Computed values

r²SCAN+U and HSE06 gives Fe$_2$Sr$_2$O$_5$ [#46] a single-crystal elastic constant C11 of 188 GPa, a single-crystal elastic constant C12 of 112 GPa, a single-crystal elastic constant C13 of 93.1 GPa, a single-crystal elastic constant C22 of 204 GPa, a single-crystal elastic constant C23 of 68.1 GPa and a single-crystal elastic constant C33 of 213 GPa. r2SCAN gives MgY$_2$S$_4$ [#36] a single-crystal elastic constant C44 of 42.3 GPa, a single-crystal elastic constant C55 of 23.6 GPa and a single-crystal elastic constant C66 of 41.2 GPa.